Simulation summary

According to DFT (r2SCAN), a (0001)-oriented surface of MoP (molybdenum phosphide) (P6̄m2) (WC-type structure, 15.9 Å slab, cut between atomic planes 1.59 Å apart, with P outermost on one side and Mo on the other, reconstructed in a cell of 6.47 × 6.47 Å at 60°, on the side cut with Mo outermost, for the outermost P atom) has a net Bader charge of -0.73 e and a shortest P-Mo interatomic distance of 2.386 angstrom. According to DFT (r2SCAN), a (111)-oriented surface of ZrN (zirconium nitride) (Fm3̄m) (15.9 Å thick slab, stepped cut, 6.49 × 6.49 Å surface cell, γ = 60°, N atom 2.31 Å below the topmost atom on one of the two faces) (remark: r2SCAN probably overstates the clean faces' magnetism) has a net Bader charge of -1.81 e, a shortest N-Zr interatomic distance of 2.165 angstrom and a local magnetic moment of 0.00 Bohr magnetons. At the DFT (r2SCAN) level, a (310)-oriented surface of Si (silicon) (Fd3̄m) (18.1 Å thick slab, stepped cut, 10.18 × 10.18 Å surface cell, γ = 115°, Si atom 0.90 Å below the topmost atom on one of the two faces) shows a net Bader charge of 0.04 e and a minimum Si-Si distance of 2.26 angstrom. According to DFT (r2SCAN), a (111)-oriented surface of ZnSe (zinc selenide) (F4̄3m) (19.6 Å thick slab, stepped cut, 8.02 × 8.02 Å surface cell, γ = 60°, Se atom 0.72 Å below the topmost atom on one of the two faces) (remark: may depend on the slab's thickness) has a net Bader charge of -0.77 e and a shortest Se-Zn interatomic distance of 2.397 angstrom. At the DFT (r2SCAN) level, a (001)-oriented surface of TiO₂ (titanium dioxide) (P4₂/mnm) (rutile-type structure, 17.7 Å slab, with a stepped cut in a cell of 4.60 × 9.19 Å, for the outermost O atom) (remark: may depend on the slab's thickness) shows a net Bader charge of -1.16 e and a shortest O-Ti interatomic distance of 1.847 angstrom. According to DFT (r2SCAN), a (100)-oriented surface of BP (boron phosphide) (F4̄3m) (18.1 Å slab, cut between atomic planes 1.13 Å apart, with P outermost on one side and B on the other, reconstructed in a cell of 3.21 × 6.41 Å, on the side cut with B outermost, for the P atom 0.71 Å below the outermost atom) (remark: may depend on the slab's thickness) has a net Bader charge of -0.99 e and a shortest P-B interatomic distance of 1.898 angstrom. According to DFT (r2SCAN), a (210)-oriented surface of TiC (titanium carbide) (Fm3̄m) (slab thickness 15.5 Å, stepped cut, lateral cell dimensions 4.33 × 9.68 Å, one of the two faces, Ti at depth 0.26 Å from its uppermost atom) (remark: may depend on the slab's thickness) has a net Bader charge of 1.63 e and a shortest Ti-C interatomic distance of 1.955 angstrom. According to DFT (r2SCAN), a (111)-oriented surface of TaN (tantalum nitride) (Fm3̄m) (17.8 Å slab, cut between atomic planes 1.27 Å apart, with Ta outermost on one side and N on the other, reconstructed in a cell of 3.11 × 5.38 Å, on the side cut with N outermost, for the N atom 2.40 Å below the outermost atom) (remark: in r2SCAN the structure is unstable, or nearly so, even before it's strained; may depend on the slab's thickness; the slab may have begun to change phase, so it may depend on the thickness; the clean faces are a reconstruction, which may need heat to form; the slab has begun to turn into another phase) has a net Bader charge of -1.67 e and a shortest N-Ta interatomic distance of 2.241 angstrom.